AlPt2Y (space group R-3m) by r2SCAN → density of states within about 0.4 eV of the Fermi level 0.449 states/eV per atom
Nb7ReRh8 (space group C2/m), widely separated impurity pair by MS0 → density of states within about 0.4 eV of the Fermi level 0.707 states/eV per atom
GaGe2V5 (space group I4/mcm) by HSE06 → density of states within about 0.4 eV of the Fermi level 0.553 states/eV per atom
In3Rh2Ti3 (space group P-62m), neutral titanium on the indium site, 24 atoms/cell by HSE06 → density of states within about 0.4 eV of the Fermi level 0.492 states/eV per atom
RhRu15 (space group Amm2), neutral vacant ruthenium site (site 1 of 11), 48 atoms/cell by HISS → density of states within about 0.4 eV of the Fermi level 0.650 states/eV per atom
As3CS3Sc8 (space group R-3m), germanium dopant on an arsenic site, 1/6 substitution by r2SCAN → density of states within about 0.4 eV of the Fermi level 0.499 states/eV per atom
ordered Mg0.125Cd0.625Hg0.25Te (space group Pm), neutral vacant tellurium site (site 5 of 8), 32 atoms/cell by PBEsol → density of states within about 0.4 eV of the Fermi level 0.221 states/eV per atom
BPt (space group R-3m), nickel dopant on a platinum site, 1/14 substitution by HSE06 (remark: doubtful) → density of states within about 0.4 eV of the Fermi level 0.144 states/eV per atom
Cr3HfN6Ti2 (space group P3m1), neutral vacant titanium site (site 2 of 2), 48 atoms/cell by PBEsol → density of states within about 0.4 eV of the Fermi level 0.453 states/eV per atom, spin polarisation near the Fermi level 21.75 %, net spin moment of the cell 27.09 μB, largest spin moment on one atom 2.158 μB
Pt2Yb (space group Fd-3m), copper dopant on a platinum site, 1/16 substitution by PBEsol → density of states within about 0.4 eV of the Fermi level 4.556 states/eV per atom
Hg2NV6 (space group P4/mmm) by r2SCAN → density of states within about 0.4 eV of the Fermi level 0.913 states/eV per atom
Al2La2Pd (space group C2/m) by r2SCAN → density of states within about 0.4 eV of the Fermi level 0.725 states/eV per atom
Pt3Se10Zr2 (space group P-3m1), chlorine dopant on a selenium site (site 4 of 5), 1/30 substitution by HSE06+D3(BJ) → density of states within about 0.4 eV of the Fermi level 0.142 states/eV per atom
CaGaIr2Y (space group C2), neutral calcium on the yttrium site, 35 atoms/cell by HSE06 → density of states within about 0.4 eV of the Fermi level 0.368 states/eV per atom
AuMgPdPt (space group Pmmm) by r2SCAN+rVV10 → density of states within about 0.4 eV of the Fermi level 0.542 states/eV per atom
Al2CuO4 (space group I41/amd), cadmium dopant on a copper site, 1/4 substitution by PBEsol+D3(BJ) → density of states within about 0.4 eV of the Fermi level 0.383 states/eV per atom, spin polarisation near the Fermi level -72.55 %, net spin moment of the cell 3 μB, largest spin moment on one atom 0.670 μB
Al3Pt (space group Cmcm) by MS-B86bl → density of states within about 0.4 eV of the Fermi level 0.268 states/eV per atom
CoNi6RuSi8 (space group Pm), aluminum dopant on a silicon site (site 7 of 8), 1/16 substitution by rev-vdW-DF2 → density of states within about 0.4 eV of the Fermi level 0.288 states/eV per atom
TaWSSe3 (space group P-6m2), Bi substituting for Ta, 1 in 6 by r2SCAN → density of states within about 0.4 eV of the Fermi level 0.315 states/eV per atom
AuCuMg4Rh2 (space group R-3m) by r2SCAN → density of states within about 0.4 eV of the Fermi level 0.359 states/eV per atom
Ca2Pd3Sn2 (space group R3m), neutral Ca vacancy (13-fold site), 28-atom cell by HSE06 (remark: doubtful: the cell, or its vacuum, may be too small for this result) → density of states within about 0.4 eV of the Fermi level 0.423 states/eV per atom
A15 Mo3Si (space group Pm-3n), Sb substituting for Si, 1 in 8 by HSE06 → density of states within about 0.4 eV of the Fermi level 0.399 states/eV per atom
SnY2Zn (space group P-1), indium dopant on a tin site, 1/8 substitution by HSE06 → density of states within about 0.4 eV of the Fermi level 0.700 states/eV per atom
ordered AuCu2Mg0.5Zn0.5 (space group C222) by PBEsol → density of states within about 0.4 eV of the Fermi level 0.293 states/eV per atom, shear modulus (Hill average) 38.57 GPa, Young's modulus (Hill average) 105.9 GPa, highest zone-centre vibration of the computed cell 302.7 cm⁻¹, energy of mixing from AuCu2Zn and AuCu2Mg in the I-4m2 structure 5.239 meV/atom, Poisson's ratio (Hill average) 0.373